1. Pd7 Y1 (#225): r2SCAN meta-GGA lattice parameter a 7.995 angstrom
2. Nb2 Se6 Ti1 (#12): rVV10 lowest optical phonon frequency at Γ (imaginary shown as negative) 70.89 cm⁻¹
3. TiZrCN (P4mm), H substituting for C (next to 5 Ti and 1 Zr), 1 in 8: optPBE-vdW electronic DOS in a window of about ±0.4 eV centered on the Fermi energy 0.347 states/eV per atom
4. V2Ru3Ir3 (Pm): r2SCAN+SOC electronic DOS in a window of about ±0.4 eV centered on the Fermi energy 0.931 states/eV per atom
5. LaPdNiSb2 (P4/nmm), (100) surface, 6.8 Å film: BEEF-vdW calculated energy band gap 0.00 eV
6. Se8 Sn3 Zr1 (#10), freestanding sheet, thickness 1 layer: HISS CBM depth below vacuum 5.79 eV
7. Ba2NH (P-3m1), (11-20) surface, 9.6 Å film: DFT (PBEsol) surface energy γ 0.62 J m⁻²
8. B4 Cr1 Fe1 Nb4 (#83): MACE-MPA-0 (machine-learned potential) Hill shear modulus 158.9 GPa, Hill-averaged Young's modulus 403.0 GPa, maximum zone-centre vibrational frequency of the computational cell 634.4 cm⁻¹, enthalpy of mixing ΔH_mix from the P4/mbm end members Nb2FeB2 and Nb2CrB2 -10.26 meV per atom, polycrystalline Poisson's ratio ν (Hill average) 0.268, isotropic aggregate V_P 8.115 km/s